Computed values

Task: estimate the r²SCAN+rVV10 on r²SCAN geometries result for amorphous silicon oxycarbide with 9% C and without H, containing one interstitial La atom (lowest-energy site per supercell, averaged over supercells) (remark: not checked against measurements; the glass is a bond-switching model; a charge between them is left out, as it didn't stay on the guest).
Answer: ε(+3/+1) − E$_{v}$ 1.77 eV

Task: estimate the r²SCAN with HSE06 band edges result for a Ni$_{\mathrm{i}}$ center in sinoite (Si$_{2}$ON$_{2}$) (remark: a lower state may be missing; less sure for a partly filled d or f shell; an unsure finite-size correction; the host's gap may be too narrow).
Answer: ε(+2/+1) − E$_{v}$ 1.45 eV and E$_{c}$ − ε(+2/+1) 5.17 eV